TiCl2* dissociation to TiCl* + Cl* on the Ti5Si3(0001) surface exposing both Si and Ti was studied in rev-vdW-DF2, where its stretched Ti-Cl bond length in the TS geometry (bond breaking) equals 2.83 Å, its imaginary frequency of the transition state (magnitude, rigid slab) equals 84 cm⁻¹, its net QTAIM charge on the adsorbate in the transition state equals -0.24 e and its ZPE correction to the forward barrier equals -0.01 eV.